Calculated properties

GaN(10-10), with one NH2 on each top Ga and one H on each top N, after replacing 4.1 NH2 per nm² by Br, 0.99 nm² cell by r2SCAN+rVV10 (remark: from a provisional projection) -> average ICOHP of the Br-Ga bonds for added Br coordinated to 1 Ga -5.76 eV, avg. Br-Ga bond order from ICOBI, added Br on 1 Ga 0.79